Computed values

| crystal | system | method | remark | result |
|---|---|---|---|---|
| solid Mg(C2H12B2N)2(thf) (C2H12B2N has SMILES [BH3-][N+]([BH3-])(C)C) | molecular crystal, space group Cc, 2 formula units per primitive cell | PBE0-D4//rev-vdW-DF2 | the same calculation in rev-vdW-DF2 missed its lab check on differences between like compounds; melting and decomposition are ignored; this method overstates metal-organics' vapor pressures, on average over tenfold | decimal logarithm of the saturated vapour pressure in Pa at 25 °C -0.4; decimal logarithm of the saturated vapour pressure in Pa at 100 °C 3.0; decimal logarithm of the saturated vapour pressure in Pa at 150 °C 4.7; decimal logarithm of the saturated vapour pressure in Pa at 200 °C 5.9; temperature for a sublimation pressure of 1 Torr 350 K |
| solid Ga2(C7H17N2O)2(Me)4 (C7H17N2O has SMILES CN(C)CC([O-])CN(C)C) | hypothetical molecular crystal, packing as in the In analogue, space group P-1, 1 formula unit per primitive cell, disorder removed by choosing one ordered arrangement | r²SCAN-D4//rev-vdW-DF2 | the same calculation in rev-vdW-DF2 missed its lab check on differences between like compounds; melting and decomposition are ignored; this method overstates metal-organics' vapor pressures, on average over tenfold | decimal logarithm of the saturated vapour pressure in Pa at 25 °C -2.3; decimal logarithm of the saturated vapour pressure in Pa at 75 °C 0.5; decimal logarithm of the saturated vapour pressure in Pa at 125 °C 2.6; decimal logarithm of the saturated vapour pressure in Pa at 175 °C 4.2; temperature for a sublimation pressure of 1 Torr 386 K |
| solid Pt(C9H12F6NO2)2 (C9H12F6NO2 has SMILES COCCN=C(C)CC([O-])(C(F)(F)F)C(F)(F)F) | hypothetical molecular solid isotypic with the palladium analogue, P-1, Z(primitive) = 1 | r²SCAN-D4//rev-vdW-DF2 | the same calculation in rev-vdW-DF2 missed its lab check on differences between like compounds; melting and decomposition are ignored; this method overstates metal-organics' vapor pressures, on average over tenfold | decimal logarithm of the saturated vapour pressure in Pa at 25 °C -7.0; decimal logarithm of the saturated vapour pressure in Pa at 175 °C 1.6; decimal logarithm of the saturated vapour pressure in Pa at 225 °C 3.3; decimal logarithm of the saturated vapour pressure in Pa at 275 °C 4.7; temperature for a sublimation pressure of 1 Torr 462 K |
| MnSn(CO)5Cl3 as a crystalline solid | molecular solid crystallizing in P21/c, primitive cell containing 8 formula units | r²SCAN+rVV10//rev-vdW-DF2 | the same calculation in rev-vdW-DF2 missed its lab check on differences between like compounds; melting and decomposition are ignored; a very soft mode may overstate the entropy and pressure | decimal logarithm of the saturated vapour pressure in Pa at 25 °C -1.8; decimal logarithm of the saturated vapour pressure in Pa at 75 °C 0.9; decimal logarithm of the saturated vapour pressure in Pa at 125 °C 2.8; temperature for a sublimation pressure of 1 Torr 379 K |
| solid Ba(C5Me5)2(C4H13N3) (C4H13N3 has SMILES NCCNCCN) | C2/c molecular crystal, primitive cell of 4 formula units, disorder represented by an ordered model | rev-vdW-DF2 | this method missed its lab check on differences between like compounds; melting and decomposition are ignored; this method overstates metal-organics' vapor pressures, on average over tenfold; a very soft mode may overstate the entropy and pressure; this functional's sublimation energies depend on the pseudopotentials | decimal logarithm of the saturated vapour pressure in Pa at 25 °C -11.5; decimal logarithm of the saturated vapour pressure in Pa at 225 °C 0.3; decimal logarithm of the saturated vapour pressure in Pa at 275 °C 1.9; decimal logarithm of the saturated vapour pressure in Pa at 325 °C 3.2; temperature for a sublimation pressure of 1 Torr 556 K |
| solid Al2(tmeda)(Me)6 | molecular solid crystallizing in P21/c, primitive cell containing 2 formula units | rev-vdW-DF2 | this method missed its lab check on differences between like compounds; melting and decomposition are ignored; this method overstates metal-organics' vapor pressures, on average over tenfold; this functional's sublimation energies depend on the pseudopotentials | decimal logarithm of the saturated vapour pressure in Pa at 100 °C -0.5; decimal logarithm of the saturated vapour pressure in Pa at 150 °C 1.7 |